DFT results

At the DFT-r2SCAN level, ScNiSi2 (Cmcm) shows a density of 4.51 g/cc, an energy above the lowest-energy combination of other phases of -11 meV/atom, a cohesive energy of 5.28 eV/atom and a D(E_F) of 0.36 per eV per atom. At the DFT-r2SCAN level, NiZr2S4 (Pm) shows a density of 4.52 g/cc and a cohesive energy of 5.55 eV/atom. At the DFT-r2SCAN level, Li4Cu4P3 (P-3m1) shows a density of 4.41 g/cc, an energy above the lowest-energy combination of other phases of 47 meV/atom, a cohesive energy of 3.37 eV/atom and a D(E_F) of 0.31 per eV per atom. At the r2SCAN+rVV10 level, Ti6CCl12 (R-3) shows a density of 3.20 g/cc, an energy above the lowest-energy combination of other phases of 7 meV/atom and a cohesive energy of 4.67 eV/atom. According to DFT-r2SCAN, K2NiF6 (Fm-3m) (no spin) has a density of 3.21 g/cc and a cohesive energy of 3.79 eV/atom. According to DFT-r2SCAN, CaCuAl2 (Cmcm) has a density of 3.41 g/cc, an energy above the lowest-energy combination of other phases of -19 meV/atom and a D(E_F) of 0.35 per eV per atom. At the DFT-r2SCAN level, Cs3YAs2O6 (P-3m1) shows a density of 4.89 g/cc, an energy above the lowest-energy combination of other phases of 0 meV/atom and a cohesive energy of 4.57 eV/atom. At the DFT-r2SCAN level, ThNF (R-3m) shows a density of 9.34 g/cc, an energy above the lowest-energy combination of other phases of -121 meV/atom and a cohesive energy of 7.00 eV/atom. At the DFT-r2SCAN level, RbLa2H2S2 (P-3m1) shows a density of 4.24 g/cc, an energy above the lowest-energy combination of other phases of 45 meV/atom, a cohesive energy of 4.28 eV/atom and a D(E_F) of 0.17 per eV per atom. According to optB86b-vdW, zavaritskite (BiOF) (P4/nmm) has a density of 9.25 g/cc. When it is measured, the density is 9 g/cm³ (zavaritskite, measured specific gravity). According to vdW-DF3-opt2, La2SbI2 (P-3m1) has a density of 5.63 g/cc, an energy above the lowest-energy combination of other phases of -22 meV/atom and a D(E_F) of 0.40 per eV per atom. According to DFT-PBEsol, CaMgSi (P63/mmc) has a density of 2.32 g/cc and a D(E_F) of 0.15 per eV per atom.